| Formula | Space group | System | Method | Remark | Result |
|---|---|---|---|---|---|
| hydronium nitrate | #161 | - | r2SCAN+rVV10 | - | magnetization M 0.00 μB per atom |
| Hg3MgSe4(310) slab | #215 | - | r2SCAN+rVV10 | perhaps lowered by a distortion | γ_surf 0.35 J/m^2 |
| TlPbF3 | Pnma | - | r2SCAN+rVV10 | - | magnetization M 0.00 μB per atom |
| Mg3AlB6O | R3m | - | r2SCAN | - | V/N 9.2 Å^3/atom |
| Mg3ZnS4 | P-43m | - | r2SCAN | - | V/N 21.9 Å^3/atom |
| Ba3Ga2Ge4 | #63 | - | r2SCAN | - | theoretical density 5.58 g/cm^3; signed distance to the hull of all other phases (positive above) 12 meV/atom; atomization energy per atom 3.66 eV/atom; density of states at the Fermi level 0.35 per eV per atom |
| Sn4PS2Cl | C2 | (001) surface | r2SCAN+rVV10 | - | VBM depth below vacuum 4.66 eV |
| Cu2Li3Zn4 | #164 | - | r2SCAN, Reuss's bound at 300 K | - | bulk modulus in the Reuss approximation at T = 300 K from the r2SCAN meta-GGA 65.6 GPa |
| O6SSi3 | #8 | - | HSE06 | - | calculated smallest direct gap 1.79 eV |
| Cs2GeHgTe4 | #70 | - | r2SCAN+rVV10 | - | theoretical density 5.39 g/cm^3; atomization energy per atom 2.71 eV/atom |
| TiOS | P213 | - | r2SCAN+rVV10 | - | bulk modulus B 158 GPa |
| Cu3Sn2Si3P6 | I-43m | - | r2SCAN | - | formation energy per atom -0.14 eV/atom |
| TiNi8Ga3 | Immm | - | r2SCAN | - | bulk modulus B 195 GPa |
| Ba3O5S2Sn2 | #199 | - | r2SCAN+rVV10 | - | V/N 22.1 Å^3/atom |
| AlF6LiMg | #149 | - | DD-r2SCANH | - | calculated bandgap energy 14.55 eV |
| Ga5InN6 | #26 | - | r2SCAN | - | calculated bandgap energy 1.80 eV |